PBEsol on HSE06 geometries predicts that the H_i-Ti_Hf complex in ferroelectric orthorhombic hafnium dioxide (charge +2, spin 1/2, about C1 symmetry, nucleus: Hf with 7 O at 2.03 to 2.23 Å, 3.17 Å from the atom with the most spin) (remark: the electron may be partly the host's own) has a spin density integrated over the atom's Voronoi cell of -0.004 electrons. PBEsol on HSE06 geometries gives the Vac_Si-C_Si complex in 3C-silicon carbide (3C polytype, charge -1, spin 3/2, about Cs symmetry, nucleus: Si with 4 C at 1.87 to 1.91 Å, 1.89 Å from the atom with the most spin, mean of 2 alike) a spin density integrated over the atom's Voronoi cell of 0.014 electrons.